Relaxed structures from a DFT study of the etch step ClF3(g) → ClF2 (on 1 O) + F (on 1 Zr) (ClF3 breaking its Cl-F bond) on bare monoclinic ZrO2(-111)

They can include metastable forms, forms that only their symmetry keeps from distorting, and reference structures, such as a clean host or a free molecule. Many lattices were held, and may come from another functional. Learned potentials proposed many of the starting structures, and made any amorphous part.

A slab (1 Cl, 3 F, 72 O and 36 Zr atoms), relaxed in r2SCAN+rVV10 with the first 36 atoms held:
112
Lattice="11.9703 0 0 -4.9808 11.1149 0 0 0 25" pbc="T T F"
O 8.003 3.232 6
O 2.352 6.937 6
O -3.298 10.642 6
O 10.682 0.442 6.446
O 5.031 4.147 6.446
O -0.619 7.852 6.446
O 4.436 0.532 6.537
O -1.214 4.237 6.537
O 5.106 7.942 6.537
O 8.232 0.659 6.927
Zr 9.528 2.347 6.899
O 2.582 4.364 6.927
Zr 3.877 6.052 6.899
O -3.069 8.069 6.927
Zr -1.773 9.757 6.899
O 1.8 2.027 7.142
O 8.12 5.732 7.142
O 2.47 9.437 7.142
Zr 3.832 2.599 7.155
Zr -1.819 6.304 7.155
Zr 4.501 10.009 7.155
Zr 6.307 0.128 7.431
Zr 0.589 0.353 7.428
Zr 0.657 3.833 7.431
Zr 6.909 4.058 7.428
Zr 6.976 7.538 7.431
Zr 1.258 7.763 7.428
O 5.876 2.143 7.948
O 0.226 5.848 7.948
O 6.546 9.553 7.948
O -0.562 2.257 8.149
O 5.758 5.962 8.149
O 0.108 9.667 8.149
O 8.593 3.098 8.498
O 2.943 6.803 8.498
O -2.708 10.508 8.498
O 3.768 2.933 9.139
O -1.878 6.656 9.138
O 4.452 10.363 9.139
O 6.689 0.215 9.517
O 1.036 3.918 9.508
O 7.367 7.634 9.519
O 0.242 0.297 9.735
O 6.559 4 9.737
O 0.911 7.713 9.744
Zr 5.542 2.065 10.048
Zr -0.112 5.775 10.046
Zr 6.216 9.483 10.054
O -1.402 4.172 10.219
O 4.927 7.879 10.202
O 4.26 0.466 10.252
Zr -0.285 2.286 10.277
Zr 6.044 5.994 10.287
Zr 0.395 9.7 10.333
Zr 8.611 3.598 10.524
Zr 2.971 7.308 10.508
Zr -2.674 11.015 10.533
O 9.731 1.717 10.592
O 4.088 5.422 10.589
O -1.575 9.138 10.599
Zr 2.792 3.833 10.745
Zr 8.449 0.122 10.756
Zr -2.851 7.538 10.762
O 1.76 1.888 11.065
O 8.101 5.585 11.063
O 2.472 9.298 11.054
O 7.284 1.969 11.311
O 1.646 5.682 11.29
O -3.988 9.416 11.322
O 4.57 2.965 11.659
O -1.084 6.656 11.654
O 5.233 10.351 11.671
O -0.29 2.756 12.317
O 6.063 6.489 12.305
O 0.399 10.071 12.363
O 3.251 7.336 12.647
O 8.874 3.613 12.67
O 2.609 0.016 12.761
O 2.462 3.744 12.83
O -3.214 7.439 12.844
O 8.099 0.036 12.853
Zr 1.358 1.844 13.344
Zr 2.126 9.197 13.338
Zr 7.643 2.033 13.394
Zr 7.763 5.548 13.373
Zr 2.028 5.754 13.373
Zr -3.587 9.477 13.392
Zr 4.538 3.378 13.622
Zr -1.132 6.973 13.64
O 0.206 0.156 13.65
O 6.536 3.865 13.661
O 0.914 7.526 13.719
Zr 5.175 10.701 13.657
O 0.104 5.184 13.829
O 5.66 1.537 13.912
Zr -1.228 3.538 13.921
Zr 5.152 7.263 13.907
O 6.46 8.938 13.885
Zr -0.473 10.85 14.112
O 3.931 5.366 14.236
O -1.694 8.954 14.177
O 9.512 1.643 14.281
O 4.012 9.137 14.34
O -2.342 5.431 14.361
O 3.186 1.997 14.561
O 0.292 2.636 14.809
O 6.666 6.359 14.801
O 1.141 10.043 14.832
F -1.458 10.951 15.942
Cl 3.041 1.903 16.429
F 2.742 3.545 16.459
F 2.889 1.863 18.155

A slab (1 Cl, 3 F, 72 O and 36 Zr atoms), relaxed in r2SCAN+rVV10 with the first 36 atoms held:
112
Lattice="11.9703 0 0 -4.9808 11.1149 0 0 0 25" pbc="T T F"
O 8.003 3.232 6
O 2.352 6.937 6
O -3.298 10.642 6
O 10.682 0.442 6.446
O 5.031 4.147 6.446
O -0.619 7.852 6.446
O 4.436 0.532 6.537
O -1.214 4.237 6.537
O 5.106 7.942 6.537
O 8.232 0.659 6.927
Zr 9.528 2.347 6.899
O 2.582 4.364 6.927
Zr 3.877 6.052 6.899
O -3.069 8.069 6.927
Zr -1.773 9.757 6.899
O 1.8 2.027 7.142
O 8.12 5.732 7.142
O 2.47 9.437 7.142
Zr 3.832 2.599 7.155
Zr -1.819 6.304 7.155
Zr 4.501 10.009 7.155
Zr 6.307 0.128 7.431
Zr 0.589 0.353 7.428
Zr 0.657 3.833 7.431
Zr 6.909 4.058 7.428
Zr 6.976 7.538 7.431
Zr 1.258 7.763 7.428
O 5.876 2.143 7.948
O 0.226 5.848 7.948
O 6.546 9.553 7.948
O -0.562 2.257 8.149
O 5.758 5.962 8.149
O 0.108 9.667 8.149
O 8.593 3.098 8.498
O 2.943 6.803 8.498
O -2.708 10.508 8.498
O 3.769 2.955 9.146
O -1.871 6.658 9.138
O 4.451 10.374 9.137
O 6.687 0.218 9.514
O 1.047 3.918 9.513
O 7.367 7.631 9.512
O 0.244 0.303 9.738
O 6.561 4.007 9.74
O 0.912 7.708 9.744
Zr -0.102 5.766 10.048
Zr 5.528 2.079 10.07
Zr 6.212 9.482 10.051
O 4.25 0.467 10.218
O -1.401 4.175 10.205
O 4.919 7.886 10.18
Zr -0.28 2.296 10.278
Zr 6.044 5.999 10.288
Zr 0.395 9.703 10.291
Zr 8.612 3.603 10.522
Zr 2.973 7.313 10.51
Zr -2.68 11.017 10.527
O 9.74 1.722 10.602
O 4.094 5.431 10.614
O -1.566 9.136 10.603
Zr 8.449 0.129 10.751
Zr 2.823 3.816 10.79
Zr -2.848 7.536 10.754
O 1.76 1.897 11.081
O 8.104 5.594 11.064
O 2.453 9.309 11.051
O 7.295 1.976 11.302
O 1.654 5.665 11.307
O -3.999 9.397 11.307
O 4.557 2.938 11.691
O -1.082 6.645 11.661
O 5.225 10.342 11.672
O -0.275 2.796 12.316
O 6.086 6.554 12.291
O 0.411 10.154 12.327
O 3.242 7.379 12.635
O 8.897 3.635 12.666
O -2.392 11.083 12.69
O -3.189 7.458 12.85
O 8.102 0.049 12.854
O 2.489 3.736 12.921
Zr 1.36 1.847 13.344
Zr 2.13 9.228 13.345
Zr 7.652 2.054 13.382
Zr 7.765 5.565 13.362
Zr 2.032 5.783 13.371
Zr -3.607 9.477 13.377
O 0.202 0.174 13.617
O 6.531 3.893 13.587
Zr -1.131 6.988 13.645
O 0.901 7.561 13.673
Zr 5.171 10.72 13.656
Zr 4.548 3.391 13.751
O 5.724 1.542 13.911
Zr -1.218 3.556 13.922
O 0.11 5.218 13.871
Zr 5.148 7.278 13.901
O 6.456 8.97 13.923
Zr -0.49 10.867 13.968
O 3.933 5.454 14.205
O -1.707 9.015 14.215
O 9.535 1.657 14.274
O 3.995 9.158 14.347
O -2.34 5.448 14.361
O 3.263 1.709 14.46
O 0.317 2.651 14.807
O 6.668 6.37 14.788
O 1.062 10.043 14.813
F 4.452 3.426 15.929
F -1.785 11.012 16.124
Cl 3.717 1.61 16.288
F 4.095 1.401 17.967

A slab (1 Cl, 3 F, 72 O and 36 Zr atoms), relaxed in r2SCAN+rVV10 with the first 36 atoms held:
112
Lattice="11.9703 0 0 -4.9808 11.1149 0 0 0 25" pbc="T T F"
O 8.003 3.232 6
O 2.352 6.937 6
O -3.298 10.642 6
O 10.682 0.442 6.446
O 5.031 4.147 6.446
O -0.619 7.852 6.446
O 4.436 0.532 6.537
O -1.214 4.237 6.537
O 5.106 7.942 6.537
O 8.232 0.659 6.927
Zr 9.528 2.347 6.899
O 2.582 4.364 6.927
Zr 3.877 6.052 6.899
O -3.069 8.069 6.927
Zr -1.773 9.757 6.899
O 1.8 2.027 7.142
O 8.12 5.732 7.142
O 2.47 9.437 7.142
Zr 3.832 2.599 7.155
Zr -1.819 6.304 7.155
Zr 4.501 10.009 7.155
Zr 6.307 0.128 7.431
Zr 0.589 0.353 7.428
Zr 0.657 3.833 7.431
Zr 6.909 4.058 7.428
Zr 6.976 7.538 7.431
Zr 1.258 7.763 7.428
O 5.876 2.143 7.948
O 0.226 5.848 7.948
O 6.546 9.553 7.948
O -0.562 2.257 8.149
O 5.758 5.962 8.149
O 0.108 9.667 8.149
O 8.593 3.098 8.498
O 2.943 6.803 8.498
O -2.708 10.508 8.498
O 3.766 2.963 9.146
O -1.868 6.662 9.14
O 4.453 10.378 9.136
O 6.688 0.215 9.513
O 1.047 3.921 9.513
O 7.369 7.632 9.513
O 0.243 0.305 9.738
O 6.564 4.011 9.743
O 0.913 7.702 9.746
Zr 5.519 2.084 10.078
Zr -0.098 5.763 10.05
Zr 6.213 9.482 10.052
O 4.248 0.464 10.205
O -1.406 4.179 10.198
O 4.918 7.886 10.173
Zr -0.281 2.302 10.274
Zr 6.046 6.002 10.289
Zr 0.398 9.7 10.277
Zr 8.611 3.606 10.521
Zr 2.975 7.309 10.511
Zr -2.68 11.02 10.522
O 9.74 1.725 10.607
O 4.099 5.434 10.622
O -1.563 9.136 10.605
Zr 8.447 0.13 10.748
Zr 2.838 3.809 10.807
Zr -2.844 7.539 10.756
O 2.456 9.307 11.047
O 1.752 1.903 11.081
O 8.105 5.6 11.071
O 7.296 1.977 11.299
O 1.657 5.652 11.32
O -4 9.398 11.306
O 4.544 2.921 11.69
O -1.081 6.643 11.672
O 5.215 10.334 11.672
O -0.277 2.824 12.309
O 6.091 6.576 12.291
O 0.422 10.159 12.308
O 3.238 7.382 12.636
O 8.89 3.639 12.669
O -2.388 11.094 12.668
O 8.095 0.052 12.854
O -3.176 7.475 12.862
O 2.506 3.722 12.964
Zr 1.351 1.847 13.327
Zr 2.136 9.226 13.339
Zr 7.643 2.061 13.374
Zr 7.762 5.571 13.359
Zr 2.031 5.784 13.38
Zr -3.613 9.491 13.38
O 0.187 0.183 13.575
O 6.517 3.897 13.563
Zr -1.132 6.997 13.654
O 0.896 7.569 13.67
Zr 5.164 10.725 13.654
Zr 4.55 3.385 13.827
O 5.696 1.535 13.874
Zr -1.221 3.563 13.921
O 0.105 5.232 13.894
Zr 5.144 7.28 13.906
O 6.457 8.983 13.946
Zr -0.479 10.877 13.923
O 3.92 5.478 14.227
O 9.527 1.661 14.266
O -1.728 9.071 14.265
O 3.99 9.16 14.347
O -2.343 5.457 14.358
O 3.185 1.592 14.558
O 0.311 2.651 14.8
O 6.666 6.369 14.787
O 1.049 10.043 14.803
F 4.621 3.347 15.855
F 2.047 0.509 16.421
Cl 3.125 1.781 16.41
F 2.985 1.843 18.141

A slab (1 Cl, 3 F, 72 O and 36 Zr atoms), relaxed in r2SCAN+rVV10 with the first 36 atoms held:
112
Lattice="11.9703 0 0 -4.9808 11.1149 0 0 0 25" pbc="T T F"
O 8.003 3.232 6
O 2.352 6.937 6
O -3.298 10.642 6
O 10.682 0.442 6.446
O 5.031 4.147 6.446
O -0.619 7.852 6.446
O 4.436 0.532 6.537
O -1.214 4.237 6.537
O 5.106 7.942 6.537
O 8.232 0.659 6.927
Zr 9.528 2.347 6.899
O 2.582 4.364 6.927
Zr 3.877 6.052 6.899
O -3.069 8.069 6.927
Zr -1.773 9.757 6.899
O 1.8 2.027 7.142
O 8.12 5.732 7.142
O 2.47 9.437 7.142
Zr 3.832 2.599 7.155
Zr -1.819 6.304 7.155
Zr 4.501 10.009 7.155
Zr 6.307 0.128 7.431
Zr 0.589 0.353 7.428
Zr 0.657 3.833 7.431
Zr 6.909 4.058 7.428
Zr 6.976 7.538 7.431
Zr 1.258 7.763 7.428
O 5.876 2.143 7.948
O 0.226 5.848 7.948
O 6.546 9.553 7.948
O -0.562 2.257 8.149
O 5.758 5.962 8.149
O 0.108 9.667 8.149
O 8.593 3.098 8.498
O 2.943 6.803 8.498
O -2.708 10.508 8.498
O 3.776 2.969 9.144
O -1.87 6.687 9.143
O 4.456 10.393 9.125
O 6.69 0.219 9.506
O 1.044 3.929 9.509
O 7.374 7.628 9.515
O 0.234 0.304 9.735
O 6.569 4.015 9.744
O 0.914 7.705 9.742
Zr -0.117 5.777 10.045
Zr 5.533 2.068 10.052
O 4.919 7.874 10.144
Zr 6.232 9.479 10.062
O 4.251 0.473 10.203
O -1.415 4.18 10.163
Zr -0.287 2.298 10.273
Zr 6.05 6.009 10.287
Zr 0.397 9.702 10.28
Zr 8.612 3.619 10.522
Zr 2.985 7.308 10.506
Zr -2.692 11.009 10.535
O 9.746 1.726 10.646
O 4.103 5.421 10.632
O -1.542 9.145 10.625
Zr 8.45 0.124 10.733
Zr 2.802 3.82 10.772
Zr -2.855 7.571 10.791
O 2.457 9.297 11.046
O 1.758 1.905 11.051
O 8.116 5.612 11.083
O 7.287 1.984 11.301
O 1.657 5.66 11.314
O -3.98 9.408 11.298
O 5.139 10.256 11.639
O 4.56 2.93 11.684
O -1.088 6.633 11.67
O -0.235 2.933 12.282
O 6.116 6.612 12.282
O 0.476 10.224 12.305
O 3.292 7.36 12.637
O 2.649 0.028 12.697
O 8.896 3.648 12.667
O 8.108 0.073 12.85
O 2.507 3.712 12.92
O -3.168 7.515 12.907
O 0.097 0.243 13.175
Zr 1.323 1.832 13.292
Zr 2.179 9.22 13.324
Zr 7.66 2.07 13.373
Zr 7.795 5.612 13.36
Zr 2.06 5.769 13.371
Zr -3.571 9.568 13.527
O 6.527 3.933 13.551
Zr -1.088 7.001 13.644
O 0.949 7.561 13.619
Zr 5.172 10.751 13.603
Zr 4.581 3.393 13.663
Zr -1.209 3.58 13.907
Zr 5.182 7.327 13.891
O 6.456 9.04 13.927
Zr -0.445 10.828 13.938
O 5.699 1.597 13.969
O 0.163 5.229 13.95
O 3.98 5.416 14.21
O -1.519 8.999 14.151
O 9.531 1.686 14.257
O 4.004 9.164 14.337
O -2.316 5.45 14.353
O 3.196 1.658 14.587
O 0.289 2.588 14.782
O 6.687 6.399 14.788
O 1.115 10.046 14.801
F -3.338 10.58 15.25
F 4 3.363 15.983
Cl 3.091 1.856 16.284
F 3.223 2.38 17.934

A slab (1 Cl, 3 F, 72 O and 36 Zr atoms), relaxed in r2SCAN+rVV10 with the first 36 atoms held:
112
Lattice="11.9703 0 0 -4.9808 11.1149 0 0 0 25" pbc="T T F"
O 8.003 3.232 6
O 2.352 6.937 6
O -3.298 10.642 6
O 10.682 0.442 6.446
O 5.031 4.147 6.446
O -0.619 7.852 6.446
O 4.436 0.532 6.537
O -1.214 4.237 6.537
O 5.106 7.942 6.537
O 8.232 0.659 6.927
Zr 9.528 2.347 6.899
O 2.582 4.364 6.927
Zr 3.877 6.052 6.899
O -3.069 8.069 6.927
Zr -1.773 9.757 6.899
O 1.8 2.027 7.142
O 8.12 5.732 7.142
O 2.47 9.437 7.142
Zr 3.832 2.599 7.155
Zr -1.819 6.304 7.155
Zr 4.501 10.009 7.155
Zr 6.307 0.128 7.431
Zr 0.589 0.353 7.428
Zr 0.657 3.833 7.431
Zr 6.909 4.058 7.428
Zr 6.976 7.538 7.431
Zr 1.258 7.763 7.428
O 5.876 2.143 7.948
O 0.226 5.848 7.948
O 6.546 9.553 7.948
O -0.562 2.257 8.149
O 5.758 5.962 8.149
O 0.108 9.667 8.149
O 8.593 3.098 8.498
O 2.943 6.803 8.498
O -2.708 10.508 8.498
O 3.767 2.962 9.146
O -1.868 6.662 9.14
O 4.453 10.378 9.136
O 6.689 0.216 9.514
O 1.047 3.921 9.514
O 7.369 7.632 9.513
O 0.243 0.305 9.737
O 6.563 4.011 9.743
O 0.912 7.702 9.746
Zr 5.52 2.083 10.078
Zr -0.099 5.763 10.05
Zr 6.213 9.482 10.052
O 4.249 0.464 10.205
O -1.405 4.179 10.199
O 4.918 7.886 10.174
Zr -0.282 2.301 10.274
Zr 6.046 6.002 10.29
Zr 0.398 9.7 10.277
Zr 8.61 3.606 10.521
Zr 2.975 7.309 10.511
Zr -2.681 11.02 10.521
O 9.739 1.724 10.606
O 4.098 5.434 10.623
O -1.563 9.136 10.606
Zr 8.447 0.129 10.748
Zr 2.837 3.81 10.806
Zr -2.844 7.539 10.756
O 2.455 9.307 11.048
O 1.752 1.902 11.081
O 8.105 5.6 11.07
O 7.296 1.977 11.299
O 1.657 5.653 11.319
O -4 9.398 11.306
O 4.545 2.92 11.691
O -1.081 6.643 11.671
O 5.216 10.335 11.672
O -0.278 2.821 12.31
O 6.09 6.574 12.292
O 0.422 10.16 12.309
O 3.238 7.382 12.636
O 8.891 3.639 12.669
O -2.388 11.093 12.668
O 8.095 0.051 12.854
O -3.176 7.475 12.862
O 2.504 3.723 12.96
Zr 1.351 1.848 13.328
Zr 2.135 9.227 13.341
Zr 7.644 2.061 13.374
Zr 7.761 5.571 13.359
Zr 2.031 5.784 13.38
Zr -3.613 9.491 13.38
O 0.189 0.182 13.581
O 6.518 3.897 13.563
Zr -1.132 6.997 13.654
O 0.896 7.569 13.671
Zr 5.164 10.724 13.655
Zr 4.55 3.384 13.822
O 5.699 1.534 13.875
Zr -1.221 3.563 13.921
O 0.105 5.232 13.891
Zr 5.144 7.28 13.906
O 6.456 8.981 13.943
Zr -0.479 10.878 13.922
O 3.92 5.476 14.227
O 9.527 1.661 14.268
O -1.728 9.07 14.264
O 3.99 9.161 14.348
O -2.343 5.457 14.358
O 3.19 1.599 14.55
O 0.312 2.653 14.8
O 6.666 6.369 14.787
O 1.047 10.044 14.804
F 4.624 3.348 15.856
F 2.076 0.508 16.432
Cl 3.152 1.783 16.409
F 3.045 1.845 18.14

A slab (1 Cl, 3 F, 72 O and 36 Zr atoms), relaxed in r2SCAN+rVV10 with the first 36 atoms held:
112
Lattice="11.9703 0 0 -4.9808 11.1149 0 0 0 25" pbc="T T F"
O 8.003 3.232 6
O 2.352 6.937 6
O -3.298 10.642 6
O 10.682 0.442 6.446
O 5.031 4.147 6.446
O -0.619 7.852 6.446
O 4.436 0.532 6.537
O -1.214 4.237 6.537
O 5.106 7.942 6.537
O 8.232 0.659 6.927
Zr 9.528 2.347 6.899
O 2.582 4.364 6.927
Zr 3.877 6.052 6.899
O -3.069 8.069 6.927
Zr -1.773 9.757 6.899
O 1.8 2.027 7.142
O 8.12 5.732 7.142
O 2.47 9.437 7.142
Zr 3.832 2.599 7.155
Zr -1.819 6.304 7.155
Zr 4.501 10.009 7.155
Zr 6.307 0.128 7.431
Zr 0.589 0.353 7.428
Zr 0.657 3.833 7.431
Zr 6.909 4.058 7.428
Zr 6.976 7.538 7.431
Zr 1.258 7.763 7.428
O 5.876 2.143 7.948
O 0.226 5.848 7.948
O 6.546 9.553 7.948
O -0.562 2.257 8.149
O 5.758 5.962 8.149
O 0.108 9.667 8.149
O 8.593 3.098 8.498
O 2.943 6.803 8.498
O -2.708 10.508 8.498
O 3.781 2.976 9.148
O -1.868 6.673 9.136
O 4.449 10.383 9.136
O 6.694 0.224 9.515
O 1.057 3.92 9.516
O 7.362 7.626 9.506
O 0.245 0.308 9.742
O 6.563 4.011 9.739
O 0.912 7.717 9.743
Zr -0.098 5.77 10.048
Zr 6.21 9.478 10.046
Zr 5.523 2.086 10.083
O 4.238 0.469 10.16
O -1.401 4.18 10.166
O 4.912 7.89 10.174
Zr -0.269 2.303 10.289
Zr 6.038 6.001 10.289
Zr 0.393 9.718 10.285
Zr 8.621 3.62 10.506
Zr 2.966 7.324 10.517
Zr -2.682 11.018 10.513
O 9.75 1.73 10.627
O 4.095 5.438 10.631
O -1.55 9.131 10.636
Zr 8.451 0.132 10.749
Zr 2.834 3.817 10.796
Zr -2.851 7.531 10.751
O 1.79 1.893 11.083
O 8.094 5.604 11.065
O 2.434 9.322 11.07
O 7.312 1.984 11.304
O 1.653 5.681 11.3
O -4.015 9.375 11.288
O 4.565 2.901 11.718
O -1.107 6.609 11.67
O 5.22 10.335 11.672
O -0.211 2.874 12.293
O 6.078 6.572 12.296
O 0.443 10.35 12.301
O 8.943 3.669 12.646
O 3.251 7.394 12.646
O -2.416 11.019 12.634
O 8.122 0.08 12.87
O 2.482 3.786 12.916
O -3.186 7.469 12.862
Zr 7.773 2.1 13.349
Zr 1.461 1.844 13.354
Zr 7.74 5.556 13.365
Zr 2.017 5.815 13.363
Zr 2.104 9.284 13.37
Zr -3.646 9.474 13.362
O 6.533 3.859 13.516
O 0.858 7.615 13.541
O 0.216 0.186 13.607
Zr -1.155 7.006 13.647
Zr 5.184 10.729 13.651
Zr 4.479 3.418 13.825
Zr -1.144 3.578 13.91
Zr 5.123 7.287 13.904
O 6.427 8.975 13.936
Zr -0.585 10.89 13.91
O 0.121 5.289 13.954
O 5.899 1.529 14.231
O 9.629 1.699 14.212
O 3.363 1.684 14.257
O 3.885 5.464 14.253
O -1.758 9.094 14.27
O -2.347 5.46 14.352
O 3.969 9.185 14.358
O 0.377 2.669 14.79
O 6.635 6.352 14.788
O 0.943 10 14.798
F 4.828 3.392 15.867
F 7.533 0.76 16.048
Cl 6.284 1.892 16.09
F 6.636 2.208 17.757

A slab (1 Cl, 3 F, 72 O and 36 Zr atoms), relaxed in r2SCAN+rVV10 with the first 36 atoms held:
112
Lattice="11.9703 0 0 -4.9808 11.1149 0 0 0 25" pbc="T T F"
O 8.003 3.232 6
O 2.352 6.937 6
O -3.298 10.642 6
O 10.682 0.442 6.446
O 5.031 4.147 6.446
O -0.619 7.852 6.446
O 4.436 0.532 6.537
O -1.214 4.237 6.537
O 5.106 7.942 6.537
O 8.232 0.659 6.927
Zr 9.528 2.347 6.899
O 2.582 4.364 6.927
Zr 3.877 6.052 6.899
O -3.069 8.069 6.927
Zr -1.773 9.757 6.899
O 1.8 2.027 7.142
O 8.12 5.732 7.142
O 2.47 9.437 7.142
Zr 3.832 2.599 7.155
Zr -1.819 6.304 7.155
Zr 4.501 10.009 7.155
Zr 6.307 0.128 7.431
Zr 0.589 0.353 7.428
Zr 0.657 3.833 7.431
Zr 6.909 4.058 7.428
Zr 6.976 7.538 7.431
Zr 1.258 7.763 7.428
O 5.876 2.143 7.948
O 0.226 5.848 7.948
O 6.546 9.553 7.948
O -0.562 2.257 8.149
O 5.758 5.962 8.149
O 0.108 9.667 8.149
O 8.593 3.098 8.498
O 2.943 6.803 8.498
O -2.708 10.508 8.498
O -1.885 6.652 9.122
O 4.442 10.343 9.141
O 3.767 2.963 9.152
O 6.699 0.194 9.518
O 1.05 3.902 9.518
O 7.343 7.625 9.505
O 0.26 0.321 9.736
O 6.561 4.009 9.736
O 0.919 7.709 9.737
Zr 5.534 2.069 10.046
Zr 6.207 9.477 10.046
Zr -0.092 5.767 10.056
O 4.26 0.467 10.194
O -1.39 4.173 10.233
Zr -0.273 2.295 10.294
Zr 6.045 5.998 10.305
O 4.921 7.88 10.281
Zr 0.399 9.684 10.292
Zr 8.613 3.608 10.504
Zr 2.956 7.255 10.549
Zr -2.675 11.034 10.506
O 9.724 1.72 10.566
O 4.099 5.416 10.596
O -1.565 9.146 10.58
Zr 8.453 0.126 10.748
Zr -2.855 7.547 10.72
Zr 2.804 3.845 10.817
O 1.792 1.923 11.136
O 8.088 5.601 11.073
O 2.481 9.247 11.116
O 7.299 1.984 11.29
O 1.648 5.67 11.285
O -4.006 9.396 11.276
O -1.135 6.684 11.601
O 4.574 2.911 11.679
O 5.269 10.408 11.66
O -0.309 2.674 12.334
O 6.031 6.446 12.349
O 0.429 10.183 12.305
O 8.898 3.631 12.643
O -2.387 11.012 12.613
O 8.121 0.058 12.838
O 3.277 7.22 12.841
O -3.203 7.47 12.838
O 2.581 3.834 12.993
Zr -3.585 9.499 13.347
Zr 1.416 1.857 13.407
Zr 7.706 2.054 13.365
Zr 7.726 5.533 13.374
Zr 2.115 9.222 13.378
O -0.042 5.213 13.541
O 0.791 7.603 13.509
Zr 1.884 5.786 13.575
Zr -1.209 6.995 13.586
Zr 5.19 10.788 13.633
Zr 4.583 3.081 13.695
O 0.272 0.186 13.763
O 5.787 1.428 13.828
O 6.567 3.816 13.751
O 6.446 9.009 13.814
Zr -1.228 3.558 13.895
Zr 5.216 7.432 13.938
Zr -0.534 10.854 13.914
O 3.314 1.593 14.341
O 9.554 1.668 14.287
O -1.758 9.066 14.277
O 4.018 9.26 14.327
O -2.373 5.447 14.373
O 4.202 5.258 14.529
O 0.358 2.774 14.801
O 6.738 6.46 14.8
O 1.025 10.015 14.811
F 1.845 5.881 15.519
F 4.586 3.429 16.019
Cl 4.472 5.245 16.094
F 4.373 7.061 16.066
